Crystal & Space group & Case & Theory & Remark & Result \\
\hline
GaN(0001) with an overlayer of Al2O3 & - & N atom (bonded to 4 Ga at 1.94 to 1.96 Å; 6.2 Å into the GaN from the interface at the N face (000-1) of GaN) in a stack & HSE & one small model of the interface; the glass has partly ordered & q_N (IAO, ground state) -0.85 e \\
free-standing (0001) film of 8 cation layers cut from layered hexagonal (P63/mmc) ZnO & - & indices defined for lattice constants 3.4, 3.4, 4.4 Å, nothing adsorbed & one-shot HSE06 on r²SCAN+rVV10 orbitals and geometries & not checked against measurements; the k-mesh can miss a band edge & average ionization potential of the two surfaces 6.81 eV; mean of the top- and bottom-surface EAs 3.87 eV; calculated Eg (counting any surface states) 2.95 eV \\
gas-phase dissociative electron attachment e⁻ + GeMe3(NEtMe) → GeMe3⁻ + NEtMe & - & - & ωB97M-V//ωB97X-D3(BJ) & not checked against measurements & thermochemical threshold at 0 K 1.97 eV \\
Al adatom on Al/Sc-terminated C15 Al2Sc(110) & - & most stable bulk-truncated termination & RPBE & not checked against measurements; uses lower magnetic states in which it wasn't relaxed; this ideal face wouldn't be stable in equilibrium & effective formation energy at 300 °C relative to the stoichiometric bulk crystal -0.09 eV \\
η-AuSn4 & Ccce, orthorhombic & r2SCAN-relaxed structure, c < a < b & GGA-PBEsol & - & ballistic conductance per unit area across the (111) plane 0.566 ×10¹⁵ S/m² \\
interstitial O near the interfaces of the HfO2/SiO2/Si(001) structure & - & 1.4 Å into the amorphous SiO2 from interface 1, the upper (001) face of Si against SiO2, bonded to 2 Si at charge 0 & HSE & one site in one model; shallow levels aren't counted; the defect moves or rebonds away from this site & equilibrium charge state for any Fermi level position in the Si gap 0.00 e \\
F on O's site in amorphous Ga2O3 & - & charge +1, as a fluoride ion, with F bonded to Ga at 1.93 Å, Ga at 2.20 Å & r²SCAN & a learned potential made the glass & ω_max of the defect (harmonic, host fixed) 390 cm⁻¹; Bader charge of that F -0.81 e \\
Ta-decorated (21-31) twin boundary in hcp Ru & - & substitutional at a Ru site 0.2 Å from the GB plane, one solute per 0.93 nm² & r²SCAN & this method missed its lab check & energy change on moving the solute from a substitutional site in bulk Ru to the segregation site -0.46 eV \\
CF3COOH on TiN(111) capped by 1 ML O in the N lattice sites of the next layer & - & intact molecule, surface coverage 1.08 nm^-2 & r²SCAN+rVV10 & not checked against measurements; an idealized termination; at best metastable, as a reacted form is lower in r2SCAN+rVV10 & ΔE_ads (negative means binding) -0.45 eV \\
second intermediate species in Si–N bond rupture through attack of HF2⁻ on Si(NH2)2F-NHSiH3 (a molecular model of silicon nitride) in aqueous medium & - & 2 further explicit waters, etchant at 1 mol/L, associative path; at this point: adduct & B3LYP-D4/C-PCM & - & Si–N(leaving group) distance 1.725 Å \\
a-HfO2 (6.7 OH/nm²) & - & reaction O-H* + HfCp(NMe2)3 → O-Hf(C5H5)(NMe2)2* + HNMe2 (HfCp(NMe2)3 = (cyclopentadienyl)tris(dimethylamido)hafnium) at a full inhibitor layer of iodoethane (bound by EtI → C2H5* + I*; 1.7 per nm²), 10 Pa gas pressure, 1.19 nm² cell & transition-state theory on r²SCAN+rVV10 & not checked against measurements; from a constrained structure, not a true saddle; one patch of a glass that a learned potential made; with estimated vibrations & Arrhenius activation energy at 250 °C, relative to the adsorbed state 0.71 eV; log10 of the frequency factor for reaction of the adsorbed molecule in s⁻¹ at 250 °C 8.1; log10 k_fwd (k_fwd in s⁻¹, adsorbed reactant) at 250 °C 1.2; log10 of the reactive sticking coefficient at 250 °C -8.9 \\
gaseous RhHCl & - & name: chlorohydridorhodium & ωB97X-D3(BJ) & - & Hirshfeld charge q(Rh) 0.36 e; Hirshfeld charge q(H) -0.06 e; Hirshfeld charge q(Cl) -0.31 e; Hirshfeld spin population on the Rh atom 0.99; Hirshfeld spin population on the H atom -0.01; Hirshfeld spin population on the Cl atom 0.02 \\
gas-phase reaction Bi(NEt2)3 → BiH(NEt2)2 + EtN=CHMe & - & - & PBE0-D3(BJ) & not checked against measurements & ΔH_rxn at 298 K 82.7 kJ mol⁻¹; reaction entropy at 298 K and 1 bar 200 J/(mol K) \\
Σ21 (4-21)[11-2] symmetric tilt grain boundary in fcc Ir & - & - & r²SCAN & this method missed its lab check & grain boundary energy (γgb) 1.758 J/m²; area-normalised excess volume 0.35 Å \\
H-covered Si(001)-2×1 & - & reaction SiHCl3(g) + H* → SiHCl2* + HCl(g) (exchange with a surface group; the two bonds swap partners) at a surface Ge atom next to Ge, 2.36 nm² cell & rev-vdW-DF2//r²SCAN+rVV10 & not checked against measurements & activation barrier relative to the adsorbed state 1.65 eV; ETS relative to separated reactants 1.34 eV; reverse reaction barrier relative to the adsorbed product state 1.10 eV; overall reaction barrier, maximum energy rise from any state to a subsequent state, including product desorption 1.65 eV \\
conversion of adsorbed CCHO and adsorbed oxygen into adsorbed CCO and adsorbed OH on Mo(111) & - & - & rev-vdW-DF2 & this method missed its lab check & activation energy Ea (reference: reactants adsorbed separately) 1.30 eV \\